DFT results

cubic ThN(111) on cubic LaP(100); r2SCAN+rVV10 with HSE06 band edges (remark: this method failed a lab check: a barrier's change between two metals on one substrate); Schottky barrier to the conduction band -0.46 eV; Schottky barrier to the valence band 0.53 eV
TiSb on GaN(000-1); r2SCAN with HSE06 band edges (remark: this method failed its lab check); Schottky barrier to the conduction band 0.17 eV; Schottky barrier to the valence band 2.98 eV
Ru$_{2}$Si–AlGaSb$_{2}$(110) interface; r2SCAN with HSE06 band edges (remark: this method failed a lab check: a barrier's change between two contacts on one III–V crystal; this method failed a lab check: a barrier's change between two nitrides or other such compounds on Si or Ge); Schottky barrier to the conduction band 0.42 eV; Schottky barrier to the valence band 0.43 eV
NiSi$_{2}$–Si(110) interface, with segregated Ba; r2SCAN with HSE06 band edges (remark: this method failed its lab check); Schottky barrier to the conduction band 0.47 eV; Schottky barrier to the valence band 0.65 eV
hexagonal Tc(10$\bar{1}$0) on cubic ZnGa$_{2}$O$_{4}$(100); r2SCAN+rVV10 with HSE06 band edges (remark: this method failed a lab check: a barrier's change between two metals on one substrate); Schottky barrier to the conduction band 1.05 eV; Schottky barrier to the valence band 3.37 eV
Ir(111) on Nb2O5(110) (B-type pentoxide structure); r2SCAN+rVV10 with HSE06 band edges; Schottky barrier to the conduction band 1.50 eV
MgRh–AlGaN$_{2}$(000$\bar{1}$) interface; r2SCAN with HSE06 band edges (remark: this method failed its lab check); Schottky barrier to the conduction band 2.43 eV; Schottky barrier to the valence band 1.75 eV
Co–GaN(000$\bar{1}$) interface; r2SCAN with HSE06 band edges (remark: this method failed its lab check); Schottky barrier to the conduction band 0.99 eV; Schottky barrier to the valence band 2.16 eV
HfW2 on F-terminated diamond(001); r2SCAN with HSE06 band edges (remark: this method failed its lab check); Schottky barrier to the conduction band 0.78 eV; Schottky barrier to the valence band 4.52 eV
hexagonal MoC(10$\bar{1}$0) on cubic Li$_{2}$S(111); r2SCAN+rVV10 with HSE06 band edges (remark: this method failed a lab check: a barrier's change between two metals on one substrate); Schottky barrier to the conduction band 3.46 eV; Schottky barrier to the valence band 0.86 eV
CuAu(101) in contact with baddeleyite-structured HfO$_{2}$(111); r2SCAN+rVV10 with HSE06 band edges; Schottky barrier to the conduction band 2.07 eV
Be4B on c-BN(001); r2SCAN with HSE06 band edges (remark: this method failed its lab check); Schottky barrier to the conduction band 2.76 eV; Schottky barrier to the valence band 3.02 eV
ErAu–SiGe(100) interface; r2SCAN with HSE06 band edges (remark: this method failed its lab check; 4f levels left out); Schottky barrier to the conduction band 0.36 eV; Schottky barrier to the valence band 0.67 eV
a-HfTiO$_{4}$ on top of Ge; r2SCAN with hybrid band edges (remark: a learned potential made the glass; this method failed its lab check); conduction band offset (HfTiO$_{4}$ relative to Ge) 1.588 eV; valence band offset (barrier for holes) 2.921 eV
Cd(0001) in contact with MgO(001); r2SCAN+rVV10 with HSE06 band edges; Schottky barrier to the conduction band 3.59 eV
HfRh$_{3}$–Ga$_{2}$AsP(110) interface; r2SCAN with HSE06 band edges (remark: this method failed its lab check); Schottky barrier to the conduction band 0.92 eV; Schottky barrier to the valence band 0.89 eV